- Cd$_2$Zn$_4$S$_3$Se$_3$ (space group P3m1, #156), Sb on the S site ($\mathrm{Sb_{S}}$) (site 1 of 3), 1 in 12: PBEsol substitution energy 2.40 eV
- CaHg2 (space group P6/mmm), neutral Hg vacancy, 36-atom cell: r2SCAN average outward displacement of the defect's nearest neighbors -0.186 Å, largest displacement of a host atom 0.186 Å
- KMnCl3 (space group P-1), Cr substituting for Mn, 1 in 6: r2SCAN+rVV10 net magnetic moment of the simulation cell (spin only) 1 μB, max. atomic spin moment m$_s$ 4.385 μB
- ZrPtS3Se (space group P3m1), Cl substituting for S (site 3 of 3), 1 in 12: HSE06+D3(BJ) (remark: doubtful) net magnetic moment of the simulation cell (spin only) 0.500 μB, max. atomic spin moment m$_s$ 0.082 μB
- Hg$_2$Zn$_3$Se$_2$Te$_3$ (11$\bar{2}$0) surface (space group R3m, #160), 6.5 Å film: PBEsol calculated direct band gap 1.119 eV
- Ca3STe2 (space group P-3m1), (11-20) surface, 8.6 Å film: HSE06 surface energy γ 0.63 J/m2
- TlSbTeO$_6$ (11$\bar{2}$0) surface (space group P312, #149), 7.9 Å film: PBEsol ionization energy 7.15 eV
- Ti2CoGa3 (space group P63/mmc), (10-10) surface, 8.7 Å film: r2SCAN DOS within ~0.2 eV of E$_F$ 0.545 states/eV per atom, spin polarisation of the electronic states near the Fermi level 3.25 %, max. atomic spin moment m$_s$ 1.053 μB
- CaInAs (100) surface (space group P4/nmm, #129), 12.5 Å film: r2SCAN average nearest-neighbor distance 2.678 Å, slab thickness between the outermost nuclei 10.74 Å, closest atom–atom distance 2.524 Å
- Au5Ag4 (space group I4/mmm), (100) surface, 17.3 Å film: EAM (force field) surface energy γ 1.15 J/m2
- Ce2S3 (space group Pnma), (010) surface, 7.9 Å film: PBEsol surface energy γ 1.03 J/m2
- HfTaSnSe$_6$ (space group Cm, #8), nanosheet, 1 layer: r2SCAN+D3(BJ) DOS within ~0.2 eV of E$_F$ 0.233 states/eV per atom
- Nb$_2$CoAl$_3$, film with its surfaces parallel to the (10$\bar{1}$0) planes, about 13 Å thick (on the ordered crystal's own axes): optB88-vdW DOS within ~0.2 eV of E$_F$ 0.631 states/eV per atom
- Mg$_2$CdZn$_5$O$_8$ (space group P3m1, #156), neutral Zn interstitial ($\mathrm{Zn_{i}}$), 48-atom cell, from the pure elements: LDA (remark: doubtful: it includes the strain energy of another functional's geometry) formation energy 0.85 eV
- Rh$_3$Pt (space group Pm$\bar{3}$m, #221): HSE06 DOS within ~0.4 eV of E$_F$ 1.037 states/eV per atom
- Pd$_3$AgCu$_2$ (10$\bar{1}$0) surface (space group P$\bar{3}$m1, #164), 7.1 Å film: LDA (remark: doubtful: it includes the strain energy of another functional's geometry) surface energy γ 2.13 J/m2
- Sr$_2$Mg$_5$In$_3$ (space group P$\bar{4}$m2, #115), neutral In-on-Mg antisite defect ($\mathrm{In_{Mg}}$) (site 4 of 4), 30-atom cell, from the pure elements: PET-MAD-S 1.6 (machine-learned potential) formation energy -0.84 eV
- Sr$_4$Mg$_3$Al (110) surface (space group P4/mmm, #123), 14.3 Å film: r2SCAN+rVV10 DOS within ~0.2 eV of E$_F$ 0.827 states/eV per atom
- YSc$_2$ZrSb$_2$ (space group I4mm, #107): r2SCAN volume 24.0 Å³/atom
- YBCO-124 (Ba2YCu4O8), Li substituting for Cu (site 1 of 2), 12.5% Li: PBEsol+DMFT largest screened d-shell local moment in the paramagnetic phase 0.675 μB, largest instantaneous d-electron local moment 0.983 μB
- Fe3Co (space group I4/mmm): r2SCAN DOS within ~0.4 eV of E$_F$ 0.451 states/eV per atom, spin polarisation of the electronic states near the Fermi level -43.13 %, max. atomic spin moment m$_s$ 2.880 μB
- Ti$_4$AlC$_2$S (11$\bar{2}$0) surface (space group P$\bar{6}$m2, #187), 6.2 Å film: r2SCAN surface energy γ 2.40 J/m2
- AgFeZr$_2$F$_{11}$ (space group C2/m, #12), Sc on the Zr site ($\mathrm{Sc_{Zr}}$), 1 in 4: WC (remark: doubtful: it includes the strain energy of another functional's geometry) substitution energy -0.44 eV
- InFeIr2O7 (space group Imma): PBEsol+DMFT (remark: not the ground state) largest screened d-shell local moment in the paramagnetic phase 4.721 μB, largest instantaneous d-electron local moment 4.753 μB
- BaSrCu2Si2, (11-20) film, about 8 Å thick: vdW-DF3-opt2 DOS within ~0.2 eV of E$_F$ 0.850 states/eV per atom
- Pd$_8$Ag, film with its surfaces parallel to the (100) planes, about 8 Å thick ({110} on the underlying cubic axes): PBEsol a-axis length 3.900 Å, unit cell dimension b 8.250 Å, average nearest-neighbor distance 2.679 Å, geometric thickness (center to center of the outermost atoms) 6.741 Å
- Zr$_6$Al$_2$P (space group P$\bar{6}$2m, #189): HSE06 calculated bandgap 0.00 eV
- Heusler TiPd$_2$Al (space group Fm$\bar{3}$m, #225), Sc on the Ti site ($\mathrm{Sc_{Ti}}$), 1 in 8: BEEF-vdW DOS within ~0.4 eV of E$_F$ 0.752 states/eV per atom
- V (001) surface (space group Fd$\bar{3}$m, #227), 6.3 Å film: PBEsol surface energy γ 2.91 J/m2; vs experimental value: V (bcc, Im-3m): mean surface energy 2.5 J/m²
- MgHg3Te4 (space group P-43m), Ga substituting for Hg, 1 in 12: r2SCAN calculated widest gap in the density of states around E$_F$ 0.321 eV, calculated E$_{LUMO}$ − E$_{HOMO}$ 0.000 eV
- Sr2YAsO6 (space group R-3), neutral O vacancy, 30-atom cell, from the pure elements: PBEsol formation energy 4.34 eV
- Zn$_4$SSe$_2$Te (11$\bar{2}$0) surface (space group R3m, #160), 6.0 Å film: rev-vdW-DF2 ionization energy 5.72 eV